Computed values

compound; case; functional; remark; result
clean tungsten (110) surface; "reaction Hf(OtBu)4 → Hf(OtBu)3* + OtBu* (Hf(OtBu)4 = tetrakis(tert-butoxo)hafnium) at a full inhibitor layer of trimethoxy(propyl)silane (bound by Si(nPr)(OMe)3 → SiC5H13O2* + CH2O* + ½ H2; 2.0 per nm²), 1.48 nm² cell, gas at 10 Pa"; transition-state theory on rev-vdW-DF2//r2SCAN+rVV10; "not checked against measurements; from a constrained structure, not a true saddle; the inhibitors move aside, over an unknown barrier; with estimated vibrations"; decadic logarithm of the rate coefficient in s⁻¹ for reaction out of the adsorbed state at 250 °C -34.9
AlN(101̄0) surface with each top-layer Al capped by one NH₂ and each top-layer N by one H; gain peak (mostly the rock of CH3 bonded to N) in the infrared difference spectrum (after less before, reacting groups only, field normal to the surface, 20 cm-1 line width) of the step N-H* + Hf(NEtMe)4 → N-Hf(NEtMe)3* + HNEtMe, 0.9 nm² cell; r2SCAN+rVV10; "noisy force constants; the product may have lower forms"; harmonic wavenumber 1239 cm-1